Simulation summary

When α-N<sub>4</sub>Si<sub>3</sub> is calculated with GFN1-xTB (tight binding), the electron band mass is 0.86 m0. Experimentally, N4Si3 (amorphous) has an electron mass of 0.5 m_e (film, approximate value).
We ran PBEsol on NaCu3O2 [R-3m] and found that its electron band mass is 3.25 m0.
When wurtzite AlP [P6<sub>3</sub>mc] is calculated with PBE, the electron band mass is 0.33 m0.
We ran r2SCAN+D3(BJ) on Bi2S2Te [I41md] and found that its electron band mass is 0.57 m0.
We ran PBEsol on rhombohedral FOY (-1.2% (0001) biaxial strain) and found that its electron band mass is 1.31 m0.
We ran PBE+D3(BJ) on ordered Mg<sub>0.5</sub>Zn<sub>0.5</sub>Cl<sub>2</sub> [C2/m] and found that its electron band mass is 0.47 m0.
We ran WC on SnPtS4 [P3m1] and found that its electron band mass is 0.54 m0.
We ran PBEsol on BaHf<sub>3</sub>O<sub>9</sub>Sr<sub>2</sub> [P-3m1] (at the lattice parameters of BaSr<sub>2</sub>Ti<sub>3</sub>O<sub>9</sub>) and found that its electron band mass is 0.41 m0.
We ran PBE+D3 on a 2D form of GaTe and found that its electron band mass is 0.29 m0.
We ran PBEsol on S<sub>8</sub>Sn<sub>3</sub>Zr [R-3m] (+0.75% (0001) biaxial strain) and found that its electron band mass is 0.17 m0.
When O<sub>4</sub>SiTi [F-43m] is calculated with PBEsol, the electron band mass is 3.62 m0.
When BrNdO [Cmme] is calculated with PBEsol (remark: doubtful: the gap is so narrow that the bands may be inverted), the electron band mass is 4.90 m0.
We ran PBEsol on ordered Ba<sub>0.5</sub>Sr<sub>0.5</sub>TiO<sub>3</sub> [Amm2] (+1.5% [001] uniaxial strain) and found that its electron band mass is 0.64 m0.
When CaCd<sub>2</sub>Cl<sub>8</sub>Mg [P2/m] (shear strain of +3.38% between the [010] and [100] directions) is calculated with optB88-vdW, the electron band mass is 0.45 m0.
We ran r²SCAN on Pb2ZrTiO6 [Fm-3m] (remark: doubtful) and found that its electron band mass is 0.78 m0.
When GeIn<sub>2</sub>O<sub>7</sub>Si [Cm] is calculated with PBEsol, the electron band mass is 0.30 m0.
We ran PBE+D3(BJ) on cubic Br<sub>3</sub>CsSn [Pm-3m] and found that its electron band mass is 0.11 m0.
When MgZn3O4 [P3m1] (-2.4% biaxial strain in the (0001) plane) is calculated with PBEsol (remark: doubtful: the differences between the cells may be largely numerical noise or rounding), the electron band mass is 0.21 m0.
We ran LDA on ScInN2 [R-3m] and found that its electron band mass is 0.70 m0.
We ran PBE on ordered Sn<sub>0.25</sub>Si<sub>0.75</sub>O<sub>2</sub> [P3m1] and found that its electron band mass is 0.77 m0.
We ran PBE on AlScBi$_2$O$_6$ [P4/mmm, tetragonal] and found that its electron band mass is 0.17 m0.
When ZrHf2S4Se2 [P3m1] is calculated with r2SCAN+rVV10, the electron band mass is 0.55 m0.
When tetragonal SrSnO3 [I4/mcm] is calculated with r²SCAN, the electron band mass is 0.30 m0.
We ran PBEsol on Cd<sub>2</sub>Pb<sub>2</sub>Se<sub>5</sub>Sn [R3m] (remark: doubtful: the gap is so narrow that the bands may be inverted) and found that its electron band mass is 0.17 m0.